W<sub>2</sub>MoGe<sub>6</sub> in C222 by PET-MAD-S 1.6+D3(BJ) (machine-learned potential) => average volume per atom 14.7 Å3/atom
(11-20)-oriented In<sub>2</sub>GaAs<sub>3</sub> surface in P3m1, 8.4 Å film by DFT-PBEsol => electron affinity χ 4.00 eV
SnPt<sub>2</sub>S<sub>2</sub>Se<sub>4</sub> in C2, ultrathin sheet, 1 layer by DFT (r2SCAN) (remark: doubtful: it includes the strain energy of another functional's geometry) => ΔH<sub>f</sub> -0.47 eV/atom
trigonal LiNbO<sub>3</sub> by DFT-PBEsol => average ε<sub>∞</sub> 5.447, mean long-wavelength refractive index 2.334, birefringence Δn (n<sub>e</sub> − n<sub>o</sub>) -0.040 [lab value: electronic permittivity = 4.5 (single crystal, at 1060 nm, square of refractive index at 1.06 um), refractive index = 2.29 (single crystal, at 633 nm, listed as n0), size of the birefringence = 0.09 (single crystal, at 589 nm)]
PbSnSTe in R3m, (11-20) surface, 6.6 Å film by DFT-PBE => theoretical band gap 0.45 eV
rhombohedral BiAlO<sub>3</sub> in R3c by SevenNet-l3i5 (machine-learned potential) => average volume per atom 11.3 Å3/atom
IrCu in R-3m by DFT (r2SCAN) => lattice parameter a 2.680 Å, c 12.70 Å, mass per unit volume 16.14 g/cc, mean nearest-neighbour distance 2.621 Å, closest atom–atom distance 2.621 Å
(10-10)-oriented 2H-AlP surface, 13.4 Å film by DFT-PBEsol => valence band maximum below the vacuum level 5.69 eV